Compound & Space group & Case & Theory & Remark & Result \\
\hline
YGa2N3 & P-3m1 & - & PBE & doubtful & reciprocal of the direction-averaged inverse hole effective mass 0.686 m0 \\
ordered CuAl$_{0.5}$Ga$_{0.5}$S$_{2}$ & I$\bar{4}$, no. 82 & -2% biaxial strain in the (001) plane & PBE & - & reciprocal of the direction-averaged inverse hole effective mass 0.529 m0; energy relative to the unstrained structure 4.607 meV/atom; mean biaxial stress (tension positive) -1.986 GPa \\
ZrSn$_{3}$S$_{8}$ & - & 2D slab, +1.2% biaxial strain in its plane & LDA & - & reciprocal of the direction-averaged inverse hole effective mass 0.369 m0 \\
ordered Hf$_{0.5}$Ti$_{0.5}$Se$_{2}$ & I4$_{1}$/amd, no. 141 & - & PBEsol & - & reciprocal of the direction-averaged inverse hole effective mass 0.797 m0 \\
ordered Mg$_{0.5}$Zn$_{0.5}$WO$_{4}$ & P2, no. 3 & +2.4% uniaxial strain along [001], other dimensions held & PBE & - & reciprocal of the direction-averaged inverse hole effective mass 2.221 m0 \\
defect chalcopyrite CdGa$_{2}$Se$_{4}$ & I$\bar{4}$, no. 82 & +2% biaxial strain in the (110) plane & PBEsol & - & reciprocal of the direction-averaged inverse hole effective mass 0.277 m0; energy relative to the unstrained structure 4.244 meV/atom; mean biaxial stress (tension positive) 1.449 GPa \\
Ag$_{3}$ClBr$_{2}$ & P$\bar{6}$m2, no. 187 & - & PBE & doubtful & reciprocal of the direction-averaged inverse hole effective mass 0.943 m0 \\
ScSi2TaO8 & I-4m2 & +1% uniaxial strain along [001] & optB86b-vdW & - & reciprocal of the direction-averaged inverse hole effective mass 2.507 m0 \\
Ca2ZrTiO6 & P4mm & - & PBEsol & doubtful & reciprocal of the direction-averaged inverse hole effective mass 1.570 m0; elastic tensor component C$_{33}$ 109.4 GPa \\
ScGe$_{2}$SbTe$_{5}$ & P3m1, no. 156 & +1% uniaxial strain along [11-20] & rev-vdW-DF2 & - & reciprocal of the direction-averaged inverse hole effective mass 0.131 m0; energy relative to the unstrained structure 0.522 meV/atom; tension-positive uniaxial stress 0.608 GPa \\
Ta$_{2}$SbVO$_{10}$ & Pm, no. 6 & - & PBEsol & - & reciprocal of the direction-averaged inverse hole effective mass 1.763 m0 \\
ordered AlSe$_{0.5}$S$_{0.5}$ & R3m, no. 160 & - & PBEsol+D3(BJ) & - & reciprocal of the direction-averaged inverse hole effective mass 0.437 m0; isotropic shear modulus μ (Hill approximation) 23.07 GPa; Young's modulus E in the Hill approximation 57.62 GPa; elastic tensor component C$_{11}$ 105.4 GPa; elastic tensor component C$_{12}$ 27.80 GPa \\